Computed values

optB86b-vdW on r2SCAN geometries gives Co dissolved in TiSi2 (space group Cmcm, orthorhombic) (rich limits set by the pure elements or spontaneous vacancies, ignoring other compounds) (remark: the same calculation in r2SCAN missed its lab check; this route is in doubt) a Q (V_Ti mechanism, equilibrium, Ti-rich, from the most stable site) of 9.86 eV and a Si-rich equilibrium activation enthalpy of diffusion via V_Ti, with its most stable site as the zero of energy of 5.79 eV. r2SCAN on HSE06 geometries gives N on O's site next to a vacancy of Al in theta-Al2O3 (space group C2/m) (charge -1, spin 1/2, on the Al site with 4 O at a mean 1.77 Å and the O site with 3 Al at a mean 1.79 Å, about C1 symmetry, nucleus: Al with 5 O at 1.82 to 1.97 Å and 1 N at 2.02 Å, part of the defect, 2.02 Å from the atom with the most spin) (remark: this charge is never the stable one; the sign means little, as η is near 1) a ²⁷Al C_Q of -5.26 MHz. ωB97M-V//ωB97X-D3(BJ) predicts that the metathesis reaction RuOF4 + SiH2I2 → RuOF3I + SiH2FI in the gas phase has an Eckart transmission coefficient for the highest-energy transition state at 100 °C of 1, an Eckart transmission coefficient for the highest-energy transition state at 200 °C of 1, an Eckart transmission coefficient for the highest-energy transition state at 300 °C of 1 and an Eckart transmission coefficient for the highest-energy transition state at 400 °C of 1. ωB97M-V/SMD//B3LYP-D4 gives the aqueous Hf(OH)2F-OHf(OH)3 + H2O2 reaction (Hf–O cleaved, etchant O–O bond preserved, HfO2 cluster model) (3 further explicit waters, etchant at 1 mol/L, a path on which the metal first binds the new group) (remark: this method missed its lab check; includes the metal's uptake of water; the metal may hold too few waters; forms with a further bridge, which can be much lower, were left out) a ΔE_elec of the reactant complex vs. separated reactants of -165.8 kJ/mol, an electronic energy change from the separated reactants to the first transition state (forming the Hf-O bond) of -159.5 kJ/mol, an electronic energy of intermediate I1 (bond retained, non-aqua ligand newly attached to the metal) measured from the separated-reactant limit of -172.0 kJ/mol, an electronic energy of TS2 (H transfer) relative to the separated reactants of -172.6 kJ/mol and an electronic energy change from the separated reactants to transition state 3 (hydrogen transfer) of -173.0 kJ/mol. r²SCAN gives an Al vacancy defect neighboring a N interstitial in Al2La (space group Fd-3m, cubic) a relaxation volume V_rel calculated with a supercell of 192 lattice sites of 7.3 Å3, a minimum interatomic distance between the defect atom and Al of 1.85 angstrom, a N–vacancy-centre distance of 2.68 angstrom and a Bader charge of the N defect atom of -2.19 e. r²SCAN gives a Ga atom (with a share of the trapped electrons; neighbours O at 1.85, 1.86 and 1.93 Å; nearest metal Ga at 2.37 Å; 2.02 Å from the defect) at an O vacancy (charge 0; the missing O was bonded to 2 Ga and 1 Zn; nearest metals Ga at 1.0 Å, Ga at 2.0 Å, Zn at 2.4 Å, Zn at 3.1 Å and Zn at 3.6 Å) in amorphous oxide with a metal composition of In:Ga:Zn = 1:3:6 (remark: a learned potential made the glass) an excess s-electron population in the atomic sphere over that of the same atom in the absence of the defect of 0.09. binary-encounter-Bethe (BEB) theory on Hartree-Fock orbitals with an ωB97M-V threshold predicts that gaseous Mn(OH)(CO)3 (name: tricarbonyl(hydroxo)manganese) (remark: not checked against measurements; its ionization threshold is unsure) has a total electron impact ionisation cross-section at 10 eV of 0.0911 Å², a total electron impact ionisation cross-section at 12 eV of 0.354 Å² and a total electron impact ionisation cross-section at 15 eV of 0.950 Å². HSE06 predicts that a-Al2O3/a-SiO2 interface with a nearby oxygen vacancy (4.7 Å into the amorphous SiO2 from interface 1, at a site bonded to 2 Si) (remark: one site in one model; the carrier is trapped on other atoms nearby; its rebonding leaves an atom further out short of a bond) has a d(Si–Si), shortest across the vacancy in the +1 charge state of 5.61 angstrom and a largest Hirshfeld-projected spin on any one atom, an Si atom, charge state +1 of 0.60 μB. HISS predicts that substitutional S neighboring substitutional S in Si (net spin 1 μB at charge +1 and 0 μB at charge 0) (remark: depends on the cell's size; such values missed their lab check) has a Franck–Condon shift d_FC in charge state +1, from the geometry of charge state 0 of 0.01 eV, a mean number of phonons emitted (Huang–Rhys factor) on relaxing in charge state +1 from the charge 0 geometry of 0.45, an effective phonon energy at charge +1, +1/0 configuration coordinate of 27 meV, a Franck–Condon shift d_FC in charge state 0, from the geometry of charge state +1 of 0.01 eV, a mean number of phonons emitted (Huang–Rhys factor) on relaxing in charge state 0 from the charge +1 geometry of 0.43 and an effective phonon energy at charge 0, +1/0 configuration coordinate of 26 meV. HSE06 gives Li replacing Ga neighboring F replacing N in GaN (charge +1, spin 1/2, about Cs symmetry, nucleus: Ga with 4 N at 1.94 to 1.95 Å, 4.39 Å from the atom with the most spin, mean of 2 alike) a ⁶⁹Ga quadrupolar coupling constant C_Q of 2.86 MHz, a η_EFG of 0.15, an integrated spin magnetization in the atom's Voronoi volume of 0.001 electrons and an integrated d spin density inside the atomic PAW sphere of 0.001 electrons. r2SCAN+rVV10 on rescaled r2SCAN geometries predicts that the V_Ti–Br complex in TiAl3 (space group I4/mmm, tetragonal) (remark: not checked against measurements) has a log10 of the vacancy concentration per host atom required to trap 50% of the Br at 100 °C of -49.2, a log10 of the vacancy concentration per host atom required to trap 50% of the Br at 400 °C of -27.4 and a log10 of the vacancy concentration per host atom required to trap 50% of the Br at 800 °C of -17.2. rev-vdW-DF2 predicts that the reaction Al(CH3)F2* → Al(CH3)F* + F* on Al/Ru-terminated RuAl(110) has an aluminum-fluorine distance in the activated complex (bond being broken) of 2.89 angstrom, a magnitude of the imaginary vibrational wavenumber at the saddle point, slab kept rigid of 10 cm^-1, a net charge on the adsorbate at the saddle point (Bader partitioning) of -0.19 e and a ZPE difference between transition state and initial state of -0.03 eV. HISS gives interstitial H near the interface of Al2O3 on cation-terminated In0.5Ga0.5As(001) (5.1 Å into the amorphous Al2O3 from interface 1, the upper cation-terminated (001) face of In0.5Ga0.5As against Al2O3, bonded to 1 O at charge +1, bonded to 2 Al at charge -1) (remark: one site in one model; shallow levels aren't counted; includes a wider rearrangement of the stack) a lowest-energy charge state over the entire In0.5Ga0.5As bandgap of 1 e. r2SCAN+rVV10 gives one Sc atom on free-standing monolayer 1H-WS2 with a vacancy of one W and all its six S neighbours (where it lands, in a periodic sheet of 74 atoms) a HOMO energy relative to the vacuum level on the atom's side of -5.68 eV and an ε_LUMO relative to E_vac on the atom's side of -5.28 eV. r²SCAN gives vacancy-mediated migration of Zn in IrAl (space group Pm-3m, cubic) (on Al's site, paired with a vacancy of Al) a Bader charge of Zn in the lowest-energy configuration of 0.63 e, a magnetic moment of the zinc atom in the minimum-energy configuration of 0 μB, a relaxation volume Ω_rel of the lowest-energy state of -7.4 Å3, a d_min(Zn-Ir) in the lowest-energy configuration of 2.60 angstrom and a d_min(Zn-Al) in the lowest-energy configuration of 2.96 angstrom. RPBE on r2SCAN geometries predicts that an excess Sb atom in non-crystalline Ru70Ta30 (relaxed from the largest voids, mean over sites) (remark: not checked against measurements; a learned potential made the glass) has a formation energy in the Sb-rich limit (bulk Sb reference) of 0.44 eV.